Formula & Space group & System & Functional & Result \\
\hline
Mg2SSe & P3m1 & - & PET-OMat-S (machine-learned potential) & G_VRH 16.39 GPa; polycrystalline Young's modulus (Hill) 44.25 GPa; elastic stiffness c11 74.15 GPa; elastic stiffness c12 42.93 GPa; elastic stiffness c13 34.23 GPa; elastic stiffness c33 72.82 GPa \\
YLuSe2F2 & R-3m, #166 & +1.6% biaxial strain in the (0001) plane, other dimensions held & GGA-PBE & lowest zone-center optical phonon frequency (negative if imaginary) 40.13 cm-1; average ε∞ 5.450 \\